With r2SCAN+D3(BJ)-ATM, we obtain for the neutral Sn vacancy (site 2 of 3) in AgIn6Au5Sn3 [P1, no. 1] (30-atom host supercell) a DOS within ~0.4 eV of E_F of 0.350 states/eV per atom.

Calculations on the neutral Ga vacancy in La4GaSb [C2/c, no. 15] (24-atom host supercell) with optB88-vdW yield a DOS within ~0.4 eV of E_F of 1.269 states/eV per atom.